Calculated properties

Crystal  Space group  Method  Remark  Mixing enthalpy with respect to P6/mmm YB2 and P6/mmm HfB2 [meV/atom]
YHf2B6  R-3m  DFT (PBE)  doubtful: it includes the strain energy of another functional's geometry  18.82